We ran r2SCAN+rVV10 on MnP-type PtGe (-2% uniaxial strain along [010]) and found that its calculated bandgap is 0.00 eV. When unstrained PtGe (B31, Pnma) is measured, the band gap is 0 eV (a metal, no gap).

When YLuO3 in P3m1 (+3% biaxial strain in the (0001) plane, other dimensions held) is calculated with PBEsol, the hole effective mass mh* harmonically averaged over directions is 0.877 m_0.

We ran PBE on TiWN2 in R-3m and found that its density of electronic states g(E) within roughly 0.2 eV on either side of the Fermi level is 0.535 states/eV per atom and its average band velocity magnitude at EF is 6.000 10⁵ m/s.

We ran PET-OMat-S (machine-learned potential) on SnCSi in C2/m (remark: without LO-TO splitting) and found that its ω_max(Γ) is 946 cm⁻¹.